Compound	Space group	Method	Result
tetragonal Y5Cu2Bi(114) slab	I4/mcm	r2SCAN	surface energy 1.07 J/m²
rhombohedral Mg3MoO6(11-20) slab	R-3	r2SCAN	surface energy 1.04 J/m²
orthorhombic ScGeSi	Cmcm	r2SCAN	V/N 17.7 Å^3/atom
NiZnAl4	I4/mcm	r2SCAN	E_f -0.25 eV per atom
cubic TiMn	Pm-3m	revTPSS	E_f -0.26 eV per atom
MgV4O10	P-1	HSE06, on the structure from r2SCAN+U	ε∞ 4.54
hexagonal Pd2BiPo	P-6m2	r2SCAN	E_f -0.30 eV per atom
monoclinic La2MgMnO6	P2_1/c	r2SCAN+U	ρ_calc 6.43 g cm⁻³; signed distance to the hull of all other phases (positive above) -77 meV/atom